First-principles data

Crystal & Space group & System & Functional & Remark & Result \\
\hline
triclinic Hg2Cd5Se7 & #1 & neutral Hg on the Se site (Hg_Se) (site 5 of 7), 28-atom cell & r²SCAN+D3(BJ)-ATM & - & calculated max. energy gap near EF 0.439 eV; calculated ε(lowest unoccupied) − ε(highest occupied) 0.261 eV \\
MgGeP2 & I-42d & Cu substituting for Mg, 1 in 10 & WC & doubtful: it includes the strain energy of another functional's geometry & energy of substitution 1.7 eV \\
MoPd2 & I4/mmm & - & PBEsol+DMFT & - & largest paramagnetic-state d-shell local moment at long times 0.144 Bohr magnetons; instantaneous d-shell moment (maximum over sites) 1.812 Bohr magnetons \\
tetragonal Ga2PdRhLa & #129 & (100) surface plane, 6.5 Å film & r²SCAN & - & surface energy 1.3 J/m² \\
Be2CuGaS4 & I-42m & Si substituting for Ga, 1 in 4 & PBEsol+D3 & doubtful: it includes the strain energy of another functional's geometry & energy of substitution 2.1 eV \\
monoclinic AuPd3Fe & #15 & - & r²SCAN+rVV10 & - & average DOS within approximately ±0.4 eV of the Fermi level 0.633 states/eV per atom; DOS spin polarization near EF -48.42 %; highest spin magnetic moment among all atomic sites 3.555 Bohr magnetons \\
trigonal Al2Zr6P & #157 & neutral Al on the P site (Al_P), 54-atom cell & r²SCAN & - & average DOS within approximately ±0.4 eV of the Fermi level 0.961 states/eV per atom \\
nickel trifluoride & - & thin (11-20)-oriented layer, about 10 Å thick, with Cl for the outermost F & HSE06 & - & net magnetization 0.4 μB/atom \\